DFT results

Ir3Ru (Pm-3m)
functional: N12
density of states within about 0.2 eV of the Fermi energy: 0.963 states/eV per atom
orientationally averaged unscreened plasma frequency: 9.861 eV
bulk resistivity × MFP, directional mean: 3.920 10⁻¹⁶ Ω m²

Ba2WO4 (No. 139)
functional: PBEsol+SOC
density of states within about 0.2 eV of the Fermi energy: 0.347 states/eV per atom

Ti2Mo2C3 (No. 12), +2.25% (001) biaxial strain, out-of-plane dimension fixed
functional: r2SCAN meta-GGA
density of states within about 0.2 eV of the Fermi energy: 0.402 states/eV per atom
strain energy per atom: 18.91 meV/atom
mean in-plane normal stress in the tension-positive convention: 11.12 GPa

CeNi2B2C (No. 139)
functional: r2SCAN meta-GGA
density of states within about 0.2 eV of the Fermi energy: 0.906 states/eV per atom